DFT results

formula	space group	case	method	result
Ga3PSb2	Imm2	-2.4% biaxial strain in the (010) plane	DFT (r2SCAN)	a 4.077 angstrom; b-axis length 12.69 angstrom; unit-cell edge length c 5.751 angstrom; D_calc 5.398 g cm⁻³; mean nearest-neighbor separation 2.436 angstrom; shortest bond length from Ga to its first coordination sphere 2.351 angstrom
SnZr2CGe2	P3m1	-	vdW-DF-C09	DOS near E_F (about ±0.2 eV) 0.566 states/eV per atom
TiBrCl	P4/nmm	-	DFT-LDA	direction-averaged hole mass m_h (harmonic mean) 1.725 m0; max. atomic spin moment m_s 2.124 μ_B
Mn2CoNi	Pmmm	+1% biaxial strain in the (001) plane	MEAM (force field)	volume 11.7 A^3/atom